Calculated properties

| Crystal | Case | Theory | Remark | log10 of the forward rate constant (s⁻¹) at 25 °C, starting from the adsorbed reactant | log10 of the forward rate constant (s⁻¹) at 250 °C, starting from the adsorbed reactant | log10 of the forward rate constant (s⁻¹) at 600 °C, starting from the adsorbed reactant |
|---|---|---|---|---|---|---|
| single-silanol-terminated (101) surface of α-cristobalite SiO2 with a hydroxyl density of 4.9 nm⁻² | etch step (*O)3SiCl + HCl(g) + H2O(g) → (*O)2SiCl2 + *OH + H2O(g) (HCl breaking the Si-O back bond, with H2O as the proton's relay), 1.63 nm² cell | transition-state theory on HSE06-D3(BJ)//r2SCAN+rVV10 with a CCSD(T) cluster correction | r2SCAN+rVV10 missed its lab check on barriers; a higher saddle may lie on the way; a lower path may exist; a proton is already shared or passed in the adsorbed state | -24.4 | -8.1 | 0.7 |